Simulation summary

| Crystal | Symmetry | Method | Cell volume per atom [Å3/atom] |
|---|---|---|---|
| MnFeN<sub>2</sub> | I-42d | r²SCAN | 11 |
| Cr3V5O12 | I213 | r2SCAN+U | 10 |